{"compound": "ordered Ba0.5Sr0.5Y2CuO5", "space_group": "Pmc2_1", "method": "r2SCAN+U", "average Bader volume per Ba atom [Å^3]": 22.6, "average Bader volume per Sr atom [Å^3]": 17.7, "average Bader volume per Y atom [Å^3]": 11.9, "average Bader volume per Cu atom [Å^3]": 9.8, "average Bader volume per O atom [Å^3]": 13.5}
{"compound": "Zr2CoRu", "space_group": "P4/mmm", "method": "r2SCAN meta-GGA", "average Bader volume per Zr atom [Å^3]": 13.8, "average Bader volume per Co atom [Å^3]": 18.4, "average Bader volume per Ru atom [Å^3]": 21.9}